Calculated properties

| Compound | Space group | Case | Method | Remark | E_surf [J/m2] |
|---|---|---|---|---|---|
| tetragonal Pt4Ni | I4/m | (110) facet, slab thickness = 12.9 Å | PBEsol | - | 2.50 |
| GaTaO4 | C2/m | (001) surface, 19.1 Å film | LDA | doubtful: it includes the strain energy of another functional's geometry | 0.70 |
| monoclinic La3Au4Sn2 | C2/m | (010) facet, slab thickness = 9.4 Å | r2SCAN | - | 1.09 |
| orthorhombic CoNi2Te2 | Ibam | (010) facet, slab thickness = 10.4 Å | HSE06 | doubtful: it includes the strain energy of another functional's geometry | 0.35 |
| tetragonal Ba2Sr4Bi3O2 | I4/mmm | (100) facet, slab thickness = 7.6 Å | HSEsol | doubtful: it includes the strain energy of another functional's geometry | 0.66 |
| cubic TiNb2Mo | Fm-3m | (110) facet, slab thickness = 11.3 Å | HISS | doubtful: it includes the strain energy of another functional's geometry | 2.42 |
| RuB | P63/mmc | (10-10) surface, 4.9 Å film | HSE12s | doubtful: it includes the strain energy of another functional's geometry | 2.56 |
| tetragonal Al5P4Sb | I-4 | (100) facet, slab thickness = 4.4 Å | HSE06 | - | 1.17 |
| monoclinic LaN2 | C2/c | (010) facet, slab thickness = 4.1 Å | PBEsol | - | 1.23 |
| trigonal Ti6Al2O | P-3m1 | (0001) facet, slab thickness = 13.9 Å | GAM | doubtful: it includes the strain energy of another functional's geometry | 2.77 |
| L12 PdCu3 | Pm-3m | (311) surface, 4.4 Å film | MACE-MPA-0 (machine-learned potential) | - | 1.54 |
| K2MnH6 | Fm-3m | (110) surface, 8.6 Å film | LDA | doubtful: it includes the strain energy of another functional's geometry | 0.27 |